Calculated properties

ωB97X-D3(BJ) predicts that the transition state of the gas-phase protolysis IrF6 + CH3CH2OH → Ir(CH3CH2O)F5 + HF (quartet path) has a H-F distance (forming bond) of 0.94 Å and a H-F Mayer bond order (forming bond) of 0.90.